DFT results

| crystal | space group | system | theory | remark | result |
|---|---|---|---|---|---|
| InGaZnO4 | R3m | (11-20) face, slab thickness = 6.6 Å | vdW-DF | - | E_vac − E_VBM 6.47 eV |
| InGaPAs | Pmm2 | neutral P-on-As antisite, 32-atom cell, from the pure elements | r²SCAN | - | defect formation energy -0.05 eV |
| Nb2S3Se | P3m1 | neutral S vacancy (site 3 of 3), 24-atom cell, from the pure elements | PBE | doubtful: it includes the strain energy of another functional's geometry | defect formation energy 2.24 eV |
| Al3P2As | Imm2 | - | SevenNet-0 (machine-learned potential) | - | shear modulus (VRH average) 35.30 GPa; polycrystalline Young's modulus (Hill) 93.09 GPa |
| Ba3SrH6N2Se12 | P-6 | P_Se (2-fold site), 1 out of 12 | PW91 | doubtful: it includes the strain energy of another functional's geometry | substitution energy 0.64 eV |
| SnSi2Ge3 | Imm2 | (010) face, 12.0 Å slab, dangling bonds saturated with H | LDA | - | electron affinity (EA) 3.76 eV |
| alpha-La2S3 | - | (010) face, slab thickness = 8.2 Å | LDA | - | surface energy σ 1.06 J/m^2 |
| LiNbO2 | P63/mmc | (11-20) face, slab thickness = 5.7 Å | LDA | - | electron work function 3.20 eV |